gas-phase dissociative ionization e⁻ + GeMe3(NCO) → GeMe3 + NCO⁺ + 2 e⁻ by B2GP-PLYP-D3(BJ)//ωB97X-D3(BJ) (remark: not checked against measurements) → thermochemical threshold energy at 0 K 16.40 eV
the gas-phase dissociative electron attachment e⁻ + WHCl → WCl⁻ + H by CCSD(T)//ωB97X-D3(BJ) (remark: not checked against measurements) → thermochemical threshold energy at 0 K 1.29 eV
electron-induced loss of a singly charged chlorine cation from gas-phase MgFCl leaving neutral MgF and 2 free electrons by PBE0-D3(BJ)//ωB97X-D3(BJ) (remark: not checked against measurements) → thermochemical threshold energy at 0 K 17.57 eV
gas-phase ion-pair formation e⁻ + W(CO)4(NCMe) → W(CO)4⁻ + MeCN⁺ + e⁻, NCMe: acetonitrile by B2GP-PLYP-D3(BJ)//ωB97X-D3(BJ) (remark: not checked against measurements) → thermochemical threshold energy at 0 K 11.80 eV
gas-phase dissociative ionization e⁻ + MgCl(NHtBu) → MgCl + NHtBu⁺ (rearranged) + 2 e⁻ by ωB97M-V//ωB97X-D3(BJ) (remark: not checked against measurements) → thermochemical threshold energy at 0 K 8.26 eV
gas-phase DEA reaction MoCl4I + e⁻ → MoCl4⁻ + I by r2SCAN-D4//ωB97X-D3(BJ) (remark: not checked against measurements) → thermochemical threshold energy at 0 K -1.66 eV
the gas-phase dissociative ionization e⁻ + PHCl2 → PCl2⁺ + H + 2 e⁻ by CCSD(T)//ωB97X-D3(BJ) (remark: not checked against measurements) → thermochemical threshold energy at 0 K 11.65 eV
gas-phase dissociative ionization e⁻ + PhNMe2 → C7H8N (SMILES C[N]c1ccccc1) + CH3⁺ + 2 e⁻, parent molecule: N,N-dimethylaniline by ωB97M-V//ωB97X-D3(BJ) → thermochemical threshold energy at 0 K 12.72 eV
dissociative attachment process e + SbOBr2 → Br⁻ + SbOBr in the gas phase by ωB97M-V//ωB97X-D3(BJ) (remark: not checked against measurements) → thermochemical threshold energy at 0 K -2.03 eV
the gas-phase dissociative electron attachment e⁻ + B(allyl)Me2 → B(allyl)Me + CH3⁻ by PBE0-D3(BJ)//ωB97X-D3(BJ) (remark: not checked against measurements) → thermochemical threshold energy at 0 K 3.48 eV
gas-phase dissociative electron attachment e⁻ + SnMe3(iPr) → SnMe2(iPr) + CH3⁻ by B2GP-PLYP-D3(BJ)//ωB97X-D3(BJ) (remark: not checked against measurements) → thermochemical threshold energy at 0 K 2.96 eV
gas-phase electron-impact dissociative ionization AlCl(OH2) + e⁻ → H2O⁺ + AlCl + 2e⁻ by PBE0-D3(BJ)//ωB97X-D3(BJ) (remark: not checked against measurements) → thermochemical threshold energy at 0 K 12.74 eV
the gas-phase dissociative ionization e⁻ + SiMeBr3 → SiBr3 + CH3⁺ + 2 e⁻ by ωB97M-V//ωB97X-D3(BJ) (remark: not checked against measurements) → thermochemical threshold energy at 0 K 13.64 eV
the gas-phase dissociative electron attachment e⁻ + La(SH) → La + SH⁻ by r2SCAN-D4//ωB97X-D3(BJ) (remark: not checked against measurements; an atom's spin-orbit lowering may be too small) → thermochemical threshold energy at 0 K 1.57 eV
dissociative attachment process e + SnH2F2 → H⁻ + SnHF2 in the gas phase by PBE0-D3(BJ)//ωB97X-D3(BJ) (remark: not checked against measurements) → thermochemical threshold energy at 0 K 2.37 eV
e + W(OH)2 → OH + W(OH)+ + 2e (dissociative ionization, gas phase) by PBE0-D3(BJ)//ωB97X-D3(BJ) (remark: not checked against measurements; a ground state's spin is unsure) → thermochemical threshold energy at 0 K 12.45 eV
the gas-phase ion-pair formation e⁻ + CFBr2 → CBr2⁺ + F⁻ + e⁻ by PBE0-D3(BJ)//ωB97X-D3(BJ) (remark: not checked against measurements) → thermochemical threshold energy at 0 K 9.78 eV
gas-phase electron-impact dissociative ionization In(PH3) + e⁻ → PH3⁺ + In + 2e⁻ by r2SCAN-D4//ωB97X-D3(BJ) (remark: not checked against measurements) → thermochemical threshold energy at 0 K 9.87 eV
gas-phase DEA reaction CoO2 + e⁻ → CoO⁻ + O by PBE0-D3(BJ)//ωB97X-D3(BJ) (remark: not checked against measurements; a ground state's spin is unsure) → thermochemical threshold energy at 0 K 1.93 eV
dissociative attachment process e + RhH2Cl → Cl⁻ + RhH2 in the gas phase by ωB97M-V//ωB97X-D3(BJ) (remark: not checked against measurements; a species has a lower, rearranged form) → thermochemical threshold energy at 0 K -0.50 eV
the gas-phase ion-pair formation e⁻ + C5Me5 → C10H14⁺ (SMILES C=C1C(C)=C(C)C(C)=C1C) + H⁻ + e⁻, parent molecule: pentamethylcyclopentadienyl radical by B2GP-PLYP-D3(BJ)//ωB97X-D3(BJ) (remark: not checked against measurements) → thermochemical threshold energy at 0 K 8.65 eV
electron-induced loss of a singly charged iodine cation from gas-phase LaI2(OH) leaving neutral LaI(OH) and 2 free electrons by CCSD(T)//ωB97X-D3(BJ) (remark: not checked against measurements; includes a large, rough spin-orbit shift) → thermochemical threshold energy at 0 K 14.14 eV
gas-phase dissociative ionization e⁻ + LaH(OMe)2 → LaH(OMe) + OCH3⁺ (rearranged) + 2 e⁻ by ωB97M-V//ωB97X-D3(BJ) (remark: not checked against measurements) → thermochemical threshold energy at 0 K 12.00 eV
Ag⁻ + O2CH channel in DEA to Ag(O2CH) in the gas phase by PBE0-D3(BJ)//ωB97X-D3(BJ) (remark: not checked against measurements) → thermochemical threshold energy at 0 K 1.75 eV